At the PBEsol level, Nb2RuCu (Cmmm, #65) (remark: without LO-TO splitting) shows a highest Γ-point phonon frequency of 254 cm^-1. According to r2SCAN, SrZnO2 (Pnma) (at 8 GPa) (remark: without LO-TO splitting) has a highest Γ-point phonon frequency of 671 cm^-1. According to HSE12, Ti2AlSi (P4/mmm) (remark: without LO-TO splitting) has a highest Γ-point phonon frequency of 365 cm^-1. At the optPBE-vdW level, TaMnFeSn (F-43m, #216) (remark: without LO-TO splitting) shows a highest Γ-point phonon frequency of 272 cm^-1. At the PET-OMAD-S (machine-learned potential) level, ordered LiBeP0.5Sb0.5 (P4mm, #99) (remark: without LO-TO splitting) shows a highest Γ-point phonon frequency of 534 cm^-1. According to PBEsol, HgGaAlS3Se (P1, #1) (-3% (010) biaxial strain) (remark: without LO-TO splitting) has a highest Γ-point phonon frequency of 450 cm^-1. According to GAM, Sc2AlN3 (I4/mmm) (+2.25% uniaxial strain along [001]) (remark: without LO-TO splitting) has a highest Γ-point phonon frequency of 655 cm^-1. According to LDA, L12 Ni3Ge (Pm-3m, #221) (remark: without LO-TO splitting) has a highest Γ-point phonon frequency of 311 cm^-1. According to PET-MAD-S 1.6 (machine-learned potential), ordered Hf0.5Zr0.5VSi (I4mm, #107) (at the lattice parameters of HfZrNb2Si2) (remark: without LO-TO splitting) has a highest Γ-point phonon frequency of 318 cm^-1. According to PET-OMat-S (machine-learned potential), Ti2VSi3 (Amm2, #38) (at 12 GPa) (remark: without LO-TO splitting) has a highest Γ-point phonon frequency of 436 cm^-1. At the GFN1-xTB (tight binding) level, CaF2-type nickel disilicide (+1.5% (110) biaxial strain) (remark: without LO-TO splitting) shows a highest Γ-point phonon frequency of 203 cm^-1. According to PBEsol, Hg4LaCd (P4/mmm, #123) (remark: without LO-TO splitting) has a highest Γ-point phonon frequency of 111 cm^-1. According to r2SCAN, Sc3Pt2Al (Immm) (-1% biaxial strain in the (001) plane) (remark: without LO-TO splitting) has a highest Γ-point phonon frequency of 376 cm^-1. At the PET-OMAD-S+D3(BJ) (machine-learned potential) level, CdHgZn2Te4 (P3m1) (remark: without LO-TO splitting) shows a highest Γ-point phonon frequency of 196 cm^-1. At the r2SCAN level, ordered AlP0.5Sb0.5 (R3m, #160) (-4.5% (10-10) biaxial strain) (remark: without LO-TO splitting) shows a highest Γ-point phonon frequency of 460 cm^-1. At the PBEsol level, Ba2Zn2SiPb (P-6m2, #187) (under +1.5% shear between [1-100] and [11-20]) (remark: without LO-TO splitting) shows a highest Γ-point phonon frequency of 225 cm^-1.